Crystal & Case & Theory & Remark & Result \\
\hline
methylated amorphous SiO2 as a model for SiOCH, with 2.8 Si–CH3 nm⁻² and 1.4 OH nm⁻² & reaction O-H* + Hf(OiPr)4 → O-Hf(OiPr)3* + iPrOH (Hf(OiPr)4 = tetraisopropoxohafnium), 1.45 nm² cell, gas at 10 Pa & transition-state theory on HSE06-D3(BJ)//r2SCAN+rVV10 & r2SCAN+rVV10 missed its lab check on sticking probabilities; one patch of a glass that a learned potential made; the slab may have a lower form & Arrhenius activation energy referenced to the adsorbed state at 250 °C 0.12 eV; log10 of the rate constant from the adsorbed state in s⁻¹ at 250 °C 11.9; log10 kr (reverse reaction, kr in s⁻¹) at 250 °C 7.0; lg of the reactive collision probability at the surface at 250 °C 0.0 \\
amorphous Al2O3 with 7.2 OH per nm² & reaction Ru(tmm)(CO)3 → Ru(tmm)(CO)2* + CO (Ru(tmm)(CO)3 = tricarbonyl(trimethylenemethane)ruthenium) at a full inhibitor layer of (dimethylamino)trimethylsilane (bound by SiMe3(NMe2) + H* → SiC3H9* + C2H7N; 2.7 per nm²), less one molecule per cell,, 1.11 nm² cell, gas at 10 Pa & transition-state theory on optB88-vdW//r2SCAN+rVV10 & not checked against measurements; one patch of a glass that a learned potential made; the slab has a lower form; with estimated vibrations & Arrhenius activation energy referenced to the adsorbed state at 250 °C 1.68 eV; log10 of the rate constant from the adsorbed state in s⁻¹ at 250 °C -3.1; log10 kr (reverse reaction, kr in s⁻¹) at 250 °C 12.1; lg of the reactive collision probability at the surface at 250 °C -12.6 \\
bare ruthenium(0001) & reaction HfCp(NMe2)3 → C11H22HfN3* + H* (by C-H scission; HfCp(NMe2)3 = (cyclopentadienyl)tris(dimethylamido)hafnium) at a full inhibitor layer of bis(dimethylamino)dimethylsilane (bound by SiMe2(NMe2)2 → SiC6H17N2* + ½ H2; 1.9 per nm²), 1.57 nm² cell, gas at 10 Pa & transition-state theory on rev-vdW-DF2//r2SCAN+rVV10 & not checked against measurements; an unconfirmed saddle; the inhibitors move aside, over an unknown barrier; with estimated vibrations & Arrhenius activation energy referenced to the adsorbed state at 250 °C 1.01 eV; log10 of the rate constant from the adsorbed state in s⁻¹ at 250 °C -1.4; log10 kr (reverse reaction, kr in s⁻¹) at 250 °C 7.0; lg of the reactive collision probability at the surface at 250 °C -15.2 \\
β-Si3N4(0001) with 6.0 OH and 6.0 NH per nm² & reaction O-H* + Hf(OiPr)4 → O-Hf(OiPr)3* + iPrOH (Hf(OiPr)4 = tetraisopropoxohafnium), 1.50 nm² cell, gas at 10 Pa & transition-state theory on ωB97M-V//r2SCAN+rVV10 & r2SCAN+rVV10 missed its lab check on sticking probabilities; the slab has a lower form & Arrhenius activation energy referenced to the adsorbed state at 250 °C 0.38 eV; log10 of the rate constant from the adsorbed state in s⁻¹ at 250 °C 9.1; log10 kr (reverse reaction, kr in s⁻¹) at 250 °C 9.4; lg of the reactive collision probability at the surface at 250 °C 0.0 \\
bare tungsten(110) & reaction HfCp(NMe2)3 → C11H22HfN3* + H* (by C-H scission; HfCp(NMe2)3 = (cyclopentadienyl)tris(dimethylamido)hafnium) at a full inhibitor layer of methanesulfonic acid (bound by MeSO3H → CH3SO3* + ½ H2; 6.1 per nm²), 1.48 nm² cell, gas at 10 Pa & transition-state theory on rev-vdW-DF2//r2SCAN+rVV10 & not checked against measurements; an inhibitor lifts off the surface, over an unknown barrier; an unconfirmed saddle; includes a rearrangement of the surface; the inhibitors move aside, over an unknown barrier; with estimated vibrations & Arrhenius activation energy referenced to the adsorbed state at 250 °C 1.16 eV; log10 of the rate constant from the adsorbed state in s⁻¹ at 250 °C -3.0; lg of the reactive collision probability at the surface at 250 °C -16.2 \\